Computed values

HISS run on Ge dangling bond (backed by two Si and one Ge) with added OH near the interface of SiO2 on relaxed Si0.5Ge0.5(001), 0.5 Å into the Si0.5Ge0.5 from interface 2 (remark: one site in one model; one charge is only metastable; a lower structure may be missing; the passivant doesn't stay bonded at the defect; the defect moves or rebonds away from this site; its rebonding leaves an atom further out short of a bond; its depth differs with its charge; the same calculation in HSE06 missed its lab check) finished: 0/-1 trap level above the Si0.5Ge0.5 valence band edge = 1.81 eV
r2SCAN molecular dynamics run on pristine MgO(100), one impact of a neutral 25 eV Ar atom, incident along the normal, on a line that passes 0.62 Å from O at the top and 1.48 Å from Mg at the top, slab at 0 K (remark: not checked against measurements; one trajectory, not a mean) finished: exit angle of the scattered Ar from the surface normal = 5 degrees, deflection angle of the reflected Ar from its incoming direction = 175 degrees
LDA on rescaled PBEsol geometries run on CoSi2, (5 9 7) slab, fluorite structure, unreconstructed, terrace ending in a whole Si-Co-Si layer, vicinal to (111), third lowest-energy edge termination in PBEsol at midway chemical potentials, whose least coordinated atom is Co with 4 neighbours, with 1 fewer Si atom per period than the crystal and its terraces would have (remark: not checked against measurements) finished: surface energy (chemical potentials midway between the pure elements' limits) = 2.2 J m-2
hybrid DFT (HSE06) run on cubic BAs in F-43m, #216, manganese atom occupying a boron lattice site, in its lowest form at each charge (remark: not checked against measurements) finished: algebraically smallest eigenvalue of Pij, the elastic dipole tensor, in the +1 charge state with EF at the valence-band edge (positive if the crystal expands) = 11.3 eV, middle eigenvalue of the elastic dipole tensor, charge state +1, EF at the valence band maximum (positive for lattice expansion) = 11.9 eV, largest elastic dipole eigenvalue at charge +1, Fermi energy at the valence-band maximum (positive if the lattice expands) = 21.9 eV
LAK on r2SCAN geometries run on amorphous oxide with a metal composition of In:Ga:Zn = 2:1:2, Ga atom (bonded to 4 O; 2.80 Å from the defect) at an O vacancy (charge +2; the missing O was bonded to 1 In, 1 Ga and 1 Zn; nearest metals Zn at 2.7 Å, Zn at 2.7 Å, Ga at 2.8 Å, In at 3.1 Å and Ga at 3.6 Å) (remark: such values missed their lab check; a learned potential made the glass; includes a lasting rearrangement of the glass; the sign means little, as η is near 1) finished: ⁷¹Ga quadrupole coupling C_Q (eQV_zz/h) = -25.6 MHz
r2SCAN+rVV10 run on SF6 adsorbed on Si0.5Ge0.5(100), with OH on each dimer's Si and H on its Ge, on alternate sides of the row, coverage 0.82 per nm², intact (remark: one random arrangement of the alloy; at best metastable, as a reacted form is lower in r2SCAN+rVV10) finished: E_def,surf = 0.01 eV, adsorbate strain energy (distortion/interaction analysis) = 0.01 eV, adsorbate-slab interaction energy, excluding deformation energies = -0.29 eV, dispersion component of the adsorption energy from the nonlocal correlation functional = -0.20 eV
HSEsol run on ZnO, lithium atom occupying a zinc lattice site next to a lithium atom occupying a zinc lattice site, in its lowest form at each charge (remark: not checked against measurements) finished: relaxation volume (charge state -1, electron reservoir at the VBM) = -3.4 Å^3, relaxation volume of the defect with charge -1, electron chemical potential at the CBM = -5.7 Å^3, strain derivative of the defect formation energy, dE_f/dε, for biaxial tension in the (001) plane, q = -1, EF at the VBM = 42 meV/%, dE_f/dε for uniaxial stress ∥ [100] (ε > 0 in tension, q = -1, EF = E_VBM, min. over orientations) = 9 meV/%, upper limit over orientations of the formation energy vs. tensile strain slope, uniaxial stress along [100], charge -1, Fermi energy at the valence band edge = 16 meV/%
HISS run on HfZrO4 in Pc, interstitial N, net spin 0 μB at charge +3 and 1 μB at charge +2, in a metastable form at charge +2 (remark: the carrier changes its orbital on the way; one vibration describes it poorly; from an extrapolated curve; such barriers missed their lab check, and real ones can be far lower) finished: height of the crossing point above the initial-state minimum in the configuration coordinate diagram, electron capture at q = +3 = 0.10 eV
DFT (r2SCAN) run on InP in F-43m, ordered alloy with Cd on 1 of 8 In sites, neutral In7CdP8 cell of symmetry F-43m, in shear on (111) along [11-2], other stresses relaxed finished: volume strain εV under 42% applied shear strain = -6.1 %, volume strain εV under 45.5% applied shear strain = -7.2 %
DFT (r2SCAN) run on RuAl in Pm-3m, #221, Br bound to the Ru vacancy, Br next to 8 Al and 6 Ru, including the vacancy's formation, Br taken from Br2 gas, removed Ru referred to the pure element (remark: not checked against measurements) finished: energy of solution ΔE_sol (ZPE not included) = 3.55 eV, ZPE-corrected solution energy = 3.55 eV
rev-vdW-DF2 run on reaction TiCpCl3* → TiCl3* + (Cp)* on Al-terminated γ-TiAl(110) precovered with 19.0 Ti per nm², 1.37 nm² cell (remark: this method missed its lab check on clean surfaces' barriers; the surface itself rearranges; the layer rearranges into a lower form than its reference; an adsorbed state may be short-lived; it may split as it lands; the barrier may be far too high, as the path may not begin at the reactant's lowest pose; the path may rise further; only an estimate, as no saddle converged) finished: activation energy (Ea) relative to the adsorbed reactant state = 0.78 eV
PBEsol ΔSCF on r2SCAN+rVV10 geometries run on amorphous HfO2 with 6.7 F atoms/nm², surface Hf atom (bonded to 5 O and F, and to F of the adsorbate; 3.3 Å below the adsorbate-free surface's top heavy atom) beside intact adsorbed MoF6, coverage 0.84 per nm² (remark: its lab check passed, but had no case like this; one small patch, and a learned potential made the glass; the surface is metastable, as it has a lower form; a bond of the surface opens; less sure for a transition metal in a compound) finished: Hf 4f7/2 core-level shift with respect to the substrate line = 0.48 eV